{"formula": "VBrCl2", "sg": "C2/m", "xc": "PBE", "theoretical bandgap [eV]": 0.0}
{"formula": "Fe2NiGa", "sg": "F-43m", "xc": "PBE", "heat of formation [eV atom⁻¹]": -0.2}
{"formula": "Hf5Ru11B4", "sg": "P4/m", "xc": "r2SCAN", "net magnetization [μ_B/atom]": 0.0}
{"formula": "K2IrClF5", "sg": "Cmcm", "xc": "r2SCAN", "maximum atomic magnetic moment μ_max [μB]": 0.47, "magnetization [T]": 0.00, "energetic preference for ferromagnetism over the lowest-lying alternative ordering [meV per magnetic atom]": -15}